## Cs2CdI4 in I-42m
r2SCAN+rVV10, under hydrostatic pressure results
B (hydrostatic compression): 9 GPa

## PdB2S4 in I4/m
r2SCAN+rVV10, under hydrostatic pressure results
B (hydrostatic compression): 53 GPa

## BaAu2Se2 in C2/m
r2SCAN+rVV10, under hydrostatic pressure results
B (hydrostatic compression): 50 GPa

## CaZnF4 in I41/a
r2SCAN+rVV10, under hydrostatic pressure results
B (hydrostatic compression): 80 GPa

## BiAl2SbO6 in P-1
r2SCAN+rVV10, under hydrostatic pressure results
B (hydrostatic compression): 25 GPa